Simulation summary

Calculations on AgAsKRb [Ama2, orthorhombic] with r²SCAN+rVV10 yield an EFG V_zz (Rb) of -2.97 ×10²¹ V/m², a η_Q(Rb) of 0.02, a Rb quadrupolar coupling constant C_Q (absolute value) of 9.58 MHz, a Rb NQR frequency ν_NQR (highest line) of 4.79 MHz, an EFG V_zz (K) of -1.12 ×10²¹ V/m² and a η_Q(K) of 0.07.
With r2SCAN, we obtain for Al₂Au₂Pd₃ [C2/m, monoclinic] an EFG V_zz (Al) of 1.75 ×10²¹ V/m², a η_Q(Al) of 0.29, an Al quadrupolar coupling constant C_Q (absolute value) of 6.19 MHz and an Al NQR frequency ν_NQR (highest line) of 1.83 MHz.
Calculations on AgLa₂Pt₄Si₃ [P4̄m2, tetragonal] with r2SCAN yield an EFG V_zz (La) of -5.14 ×10²¹ V/m², a η_Q(La) of 0.91, a La quadrupolar coupling constant C_Q (absolute value) of 25.6 MHz, a La NQR frequency ν_NQR (highest line) of 5.00 MHz, an EFG V_zz (Ag) of 7.06 ×10²¹ V/m² and a η_Q(Ag) of 0.00.
With r2SCAN, we obtain for InSn₄V [P4/mcc, tetragonal] an EFG V_zz (V) of -3.41 ×10²¹ V/m², a η_Q(V) of 0.00, a V quadrupolar coupling constant C_Q (absolute value) of 4.29 MHz, a V NQR frequency ν_NQR (highest line) of 0.919 MHz, an EFG V_zz (In) of -2.95 ×10²¹ V/m² and a η_Q(In) of 0.00.
With r2SCAN, we obtain for AgCa₂Sn₈ [P4/mmm, tetragonal] an EFG V_zz (Ca) of 0.26 ×10²¹ V/m², a η_Q(Ca) of 0.00, a Ca quadrupolar coupling constant C_Q (absolute value) of 0.253 MHz, a Ca NQR frequency ν_NQR (highest line) of 0.054 MHz, an EFG V_zz (Ag) of 0.53 ×10²¹ V/m² and a η_Q(Ag) of 0.00.
Calculations on AsRaS₃ [P2₁/c, monoclinic] with r²SCAN+rVV10 yield an EFG V_zz (Ra) of -11.1 ×10²¹ V/m², a η_Q(Ra) of 0.82, an EFG V_zz (As) of 0.95 ×10²¹ V/m², a η_Q(As) of 0.06, an As quadrupolar coupling constant C_Q (absolute value) of 7.16 MHz and an As NQR frequency ν_NQR (highest line) of 3.58 MHz.
Calculations on alpha-ThC2 [C2/c] with r2SCAN yield an EFG V_zz (Th) of 13.6 ×10²¹ V/m², a η_Q(Th) of 0.04, a Th quadrupolar coupling constant C_Q (absolute value) of 1025 MHz, a Th NQR frequency ν_NQR (highest line) of 307 MHz, an EFG V_zz (C) of -4.62 ×10²¹ V/m² and a η_Q(C) of 0.29.
Calculations on La₂RuZn₆ [C2/m, monoclinic] with r2SCAN yield an EFG V_zz (La) of -8.17 ×10²¹ V/m², a η_Q(La) of 0.66, a La quadrupolar coupling constant C_Q (absolute value) of 40.7 MHz, a La NQR frequency ν_NQR (highest line) of 8.32 MHz, an EFG V_zz (Ru) of 5.58 ×10²¹ V/m² and a η_Q(Ru) of 0.11.
With r²SCAN+rVV10, we obtain for AgBr₄Cs₂Cu [Fddd, orthorhombic] an EFG V_zz (Cs) of -7.08 ×10²¹ V/m², a η_Q(Cs) of 0.21, a Cs quadrupolar coupling constant C_Q (absolute value) of 0.587 MHz, a Cs NQR frequency ν_NQR (highest line) of 0.125 MHz, an EFG V_zz (Ag) of 1.74 ×10²¹ V/m² and a η_Q(Ag) of 0.92.
Calculations on HgSn₂Sr₄ [R3̄m, rhombohedral] with r2SCAN yield an EFG V_zz (Sn) of 0.83 ×10²¹ V/m² and a η_Q(Sn) of 0.00.
With r2SCAN, we obtain for CaIn₂Y₃ [Pmma, orthorhombic] an EFG V_zz (Ca) of 0.42 ×10²¹ V/m², a η_Q(Ca) of 0.81, a Ca quadrupolar coupling constant C_Q (absolute value) of 0.416 MHz and a Ca NQR frequency ν_NQR (highest line) of 0.083 MHz.
Calculations on AlCuDy [P6̄2m, hexagonal] with r2SCAN yield an EFG V_zz (Al) of 0.63 ×10²¹ V/m², a η_Q(Al) of 0.05, an Al quadrupolar coupling constant C_Q (absolute value) of 2.23 MHz and an Al NQR frequency ν_NQR (highest line) of 0.669 MHz.
With r2SCAN, we obtain for AgF₆SrY [P3̄1c, trigonal] an EFG V_zz (Ag) of 2.17 ×10²¹ V/m², a η_Q(Ag) of 0.00, an EFG V_zz (Sr) of 0.96 ×10²¹ V/m², a η_Q(Sr) of 0.00, a Sr quadrupolar coupling constant C_Q (absolute value) of 7.11 MHz and a Sr NQR frequency ν_NQR (highest line) of 1.18 MHz.
With r2SCAN, we obtain for SnY [Pnma, orthorhombic] an EFG V_zz (Y) of 1.22 ×10²¹ V/m², a η_Q(Y) of 0.65, an EFG V_zz (Sn) of -13.9 ×10²¹ V/m² and a η_Q(Sn) of 0.15.
Calculations on SrGeIrO6 [P-31c] with r2SCAN yield an EFG V_zz (Sr) of -6.02 ×10²¹ V/m², a η_Q(Sr) of 0.04, a Sr quadrupolar coupling constant C_Q (absolute value) of 44.4 MHz, a Sr NQR frequency ν_NQR (highest line) of 7.40 MHz, an EFG V_zz (Ge) of 1.57 ×10²¹ V/m² and a η_Q(Ge) of 0.10.
With r²SCAN+rVV10, we obtain for C16H15BrN2S2 [P-1] an EFG V_zz (Br) of 81.7 ×10²¹ V/m², a η_Q(Br) of 0.04, a Br quadrupolar coupling constant C_Q (absolute value) of 610 MHz and a Br NQR frequency ν_NQR (highest line) of 305 MHz.